DFT results

| compound | system | theory | remark | segregation energy at the most favourable site relative to the corresponding bulk RuAl site, negative if bound [eV] |
|---|---|---|---|---|
| Cl substituting for Al at the Σ9 (221)[1-10] symmetric tilt grain boundary in CsCl-type RuAl | 1.25 solute atoms per nm² | RPBE | not checked against measurements | -1.09 |